Calculated properties

Q: What does r2SCAN+SOC give for the (110) surface of ScInN2 in P4/mmm (9.2 Å film)?
A: The EA is 3.65 eV.

Task: estimate the PBE result for monoclinic Ag₂In₂SeS₃ in C2, monoclinic.
Answer: excess enthalpy over a mechanical mixture of I4̄2d AgInSe₂ and I4̄2d AgInS₂ 2.514 meV/atom